Computed values

r2SCAN+rVV10 run on BaSr2CaSb2O (I4mm), at a temperature of 300 K finished: lattice thermal conductivity = 2.2 W m⁻¹ K⁻¹, phonon thermal conductivity of the isotopically pure crystal = 2.2 W m⁻¹ K⁻¹, lattice contribution to the thermal conductivity with 100 nm grains = 1.6 W m⁻¹ K⁻¹, thermal diffusivity α (lattice only) = 1.7 mm²/s, volumetric heat capacity at constant volume = 1.28 MJ/(m³ K), anharmonic linewidth/frequency (heat-capacity-weighted, %) = 2.0
r2SCAN meta-GGA run on Ag2ZrTeO6 (R-3), at a temperature of 600 K finished: lattice thermal conductivity = 2.2 W m⁻¹ K⁻¹, phonon thermal conductivity of the isotopically pure crystal = 2.2 W m⁻¹ K⁻¹, lattice contribution to the thermal conductivity with 100 nm grains = 2.0 W m⁻¹ K⁻¹, thermal diffusivity α (lattice only) = 0.69 mm²/s, volumetric heat capacity at constant volume = 3.16 MJ/(m³ K), anharmonic linewidth/frequency (heat-capacity-weighted, %) = 6.6